Calculations on H segregated to the coincidence interface between Cu(111) and N-terminated wurtzite AlN(000-1) (substitution at the most open Cu site, coverage one solute per 0.72 nm², 13 and 9 surface cells matched, relative rotation 13.9°, AlN strained -2.2% and -2.2%) with r²SCAN (remark: not checked against measurements; an idealized interface, with no sites tried inside the AlN; the cell's two interfaces act on each other across the thin layer) yield a segregation energy from interstitial solution in bulk copper (negative when the solute is bound) of -1.05 eV.
Calculations on B at the Σ27 (115)[1-10] symmetric tilt grain boundary in fcc Cu (one solute atom per 1.00 nm²) with GGA-PBEsol (remark: the same calculation in r2SCAN missed its lab check) yield an E_seg,min (from a bulk Cu interstitial site, negative if bound) of -1.04 eV.